Within PBE0, the thallium copper gallium chloride TlCu4Ga3Cl16 in No. 21 is found to have a net magnetization of 0.00 Bohr magnetons per atom.
the hafnium cobalt copper germanide Hf2CoCuGe2 in No. 156 was studied in r²SCAN, where its enthalpy of formation equals -0.58 eV atom⁻¹.
Rh2PtCu in R3m was studied in r²SCAN, where its enthalpy of formation equals -0.02 eV atom⁻¹.
Within GGA-PBE, the (103) surface plane of potassium copper selenide KCu2Se2 in No. 139 is found to have an E_surf of 0.21 J/m².
Within HSE06, the mercury cadmium fluoride HgCd2F6 in No. 71 is found to have a theoretical electronic band gap of 4.05 eV.
Eu2O2I in No. 164 was studied in r²SCAN, where its density equals 7.02 g/cm^3, its cohesive energy equals 5.15 eV atom⁻¹ and its N(EF) equals 1.75 per eV per atom.
orthorhombic SnS in No. 62 was studied in r²SCAN+rVV10, where its area-normalized exfoliation energy equals 31.2 meV/Å^2 and its exfoliation energy E_exf (dispersion term omitted) equals 15.0 meV/Å^2.
the bismuth zirconium fluoride BiZrF7 in No. 4 (element: F, temperature: 800, vacancies: 0) was studied in PET-MAD, by classical dynamics, where its activation energy of fluorine self-diffusion in the pristine crystal from universal-potential molecular dynamics equals 1.63 eV.
the sodium copper silicide NaCu2Si in No. 194 was studied in r²SCAN, where its density equals 4.00 g/cm^3, its decomposition energy (negative if stable) equals 22 meV/atom, its cohesive energy equals 3.45 eV atom⁻¹ and its N(EF) equals 0.29 per eV per atom.
the Y-Pt compound YPt in No. 221 was studied in r²SCAN, where its cell volume per atom equals 21.1 Å³/atom.
Within r²SCAN+rVV10, the molybdenum oxide MoO3 in No. 40 is found to have a net magnetization of 0.00 Bohr magnetons per atom.
CsCdPO4 in No. 159 was studied in r²SCAN+rVV10, where its density equals 4.53 g/cm^3 and its cohesive energy equals 4.65 eV atom⁻¹.